Calculated properties

We ran rVV10 on Ni2Si [Pnma] and found that its isotropic shear modulus is 59.3 GPa, its polycrystalline Young's modulus E is 161 GPa, its isotropic Poisson ratio ν is 0.357, its elastic stiffness coefficient c11 is 208 GPa, its elastic stiffness coefficient c12 is 148 GPa and its elastic stiffness coefficient c13 is 142 GPa. When it is measured, the Young's modulus is 160.88 GPa.

When tungsten tetraboride [P63/mmc] is calculated with RPBE, the isotropic shear modulus is 206 GPa, the polycrystalline Young's modulus E is 497 GPa, the isotropic Poisson ratio ν is 0.210, the elastic stiffness coefficient c11 is 539 GPa, the elastic stiffness coefficient c12 is 114 GPa and the elastic stiffness coefficient c13 is 98.3 GPa.